DFT results

compound; symmetry; system; functional; remark; on-site force constant of Au (softest direction) [eV/Å²]; on-site force constant of Au (intermediate direction) [eV/Å²]; on-site force constant of Au (stiffest direction) [eV/Å²]
rhombohedral Ga1 In1 O4 Zn1; R3m; indium-site gold, ordered structure, neutral charge state; PBEsol; its small supercell probably lowers the symmetry; 13.0; 31.5; 34.3